DFT results

At the DFT-LDA level, Ge2ZrTiO6 (P4mm) shows a CBM effective mass of 0.43 mₑ.

At the GGA-PBEsol level, CdGePAs (R3m) (-3% uniaxial strain along [0001]) shows an atomic volume of 23.9 Å^3/atom.